Calculated properties

Formula & System & Method & Attractive force drawing MoF back to the surface after 14.59 fs [eV/Å] & Attractive force drawing MoF back to the surface after 30.01 fs [eV/Å] & Attractive force drawing MoF back to the surface after 47.19 fs [eV/Å] & Attractive force drawing MoF back to the surface after 65.82 fs [eV/Å] & Attractive force drawing MoF back to the surface after 90.7 fs [eV/Å] & Attractive force drawing MoF back to the surface after 120.12 fs [eV/Å] \\
\hline
pristine Mo(110) after an uptake of 7.2 F atoms nm⁻² & recoil ejection of MoF from the surface, outward-normal kick to the whole MoF group incl. shared ligands, 10 Mo-Mo, 1 Mo-F and 2 F-Mo bonds to the surface, Mo 1.40 Å below the highest atom, 0.84 nm² cell, 0 K, single trajectory at 9.206 eV recoil & r2SCAN molecular dynamics & 4.63 & 3.43 & 2.13 & 2.25 & 1.91 & 1.29 \\